| compound | symmetry | case | method | remark | result |
|---|---|---|---|---|---|
| SnCuRuTi | I-4m2, #119 | on the lattice of TiRuIrSn | LAK | - | density of states within about 0.2 eV of the Fermi energy 0.928 states/eV per atom; average Fermi velocity 1.966 10⁵ m/s |
| V2W2CN3 | Pm, #6 | on the lattice of Nb2V2CN3 | HISS | - | density of states within about 0.2 eV of the Fermi energy 0.271 states/eV per atom |
| Sn2AgMgSr | I-4m2, #119 | +1.5% uniaxial strain along [001] | WC | - | density of states within about 0.2 eV of the Fermi energy 0.231 states/eV per atom |
| Ag5Ni | Cmmm, #65 | - | DFT-HSE06 | - | density of states within about 0.2 eV of the Fermi energy 0.285 states/eV per atom |
| hexagonal close-packed Al | - | -1.6% uniaxial strain along [0001] | DFT (LDA) | - | density of states within about 0.2 eV of the Fermi energy 0.406 states/eV per atom; average Fermi velocity 15.02 10⁵ m/s; uniaxial stress (tension positive) -1.994 GPa |
| Ni3Al2As | R-3m, #166 | on the lattice of Mg2Ni3As | mBEEF | doubtful: the average over energy may be far from the value at the Fermi level itself, and can even change the other way | density of states within about 0.2 eV of the Fermi energy 0.531 states/eV per atom |
| MnSi2 | P4/mmm, #123 | - | SCAN | - | density of states within about 0.2 eV of the Fermi energy 0.370 states/eV per atom; average Fermi velocity 2.255 10⁵ m/s; DOS spin polarization near EF -80.31 %; maximum site-projected spin moment 0.869 μB |
| ZnAuTiSi | Pmmm, #47 | - | DFT-PBEsol | - | density of states within about 0.2 eV of the Fermi energy 0.394 states/eV per atom; average Fermi velocity 5.119 10⁵ m/s; GH 60.29 GPa; Young's modulus (Voigt–Reuss–Hill average) 158.8 GPa; ν (Hill average) 0.317; polycrystalline longitudinal elastic wave velocity vl 4.884 km/s |